Calculated properties

Q: What does r2SCAN+rVV10 give for Na2SrCeBr8 (P2/m, monoclinic)?
A: The distance to the next valence band is 0.10 eV.

Task: estimate the r2SCAN+rVV10 result for K3Ce3US8 (R-3m, rhombohedral).
Answer: mean Bader charge (K) 0.82 e, mean Bader charge (Ce) 1.89 e, mean Bader charge (U) 2.12 e and mean Bader charge (S) -1.28 e

Task: estimate the r2SCAN+rVV10 result for Ag3PaCl8 (C222, orthorhombic).
Answer: field gradient Vzz (Pa) 16.9 ×10²¹ V/m² and field gradient's asymmetry (Pa) 0.84

Task: estimate the r2SCAN meta-GGA result for Li14Mn2S9 (P-3, trigonal).
Answer: field gradient Vzz (Mn) -0.49 ×10²¹ V/m², field gradient's asymmetry (Mn) 0.02, quadrupole coupling size (Mn) 3.89 MHz and highest NQR line (Mn) 1.17 MHz

Q: What does r2SCAN shifted to the HSE06 gap give for Na2Ga2GeS6 (Fdd2)?
A: The refractive index at 589 nm (along a) is 2.21, the refractive index at 589 nm (along b) is 2.20 and the refractive index at 589 nm (along c) is 2.19.

Q: What does r2SCAN meta-GGA give for SrRhZn3 (P4/nmm, tetragonal)?
A: The width of hyperbolic range is 0.00 eV and the mean interband ε2 from 800 to 2500 nm is 17.

Task: estimate the r2SCAN+rVV10 result for Cs2Hg2SnI4 (I4/mmm, tetragonal).
Answer: absorption of a small sphere in water (400 to 700 nm) 13 μm²/μm³ and absorption of a small sphere in water (700 to 1350 nm) 6.3 μm²/μm³

Q: What does r2SCAN+rVV10 give for Ba5AuP (P21/m, monoclinic)?
A: The mean Bader charge (Ba) is 0.76 e, the mean Bader charge (Au) is -1.87 e and the mean Bader charge (P) is -1.91 e.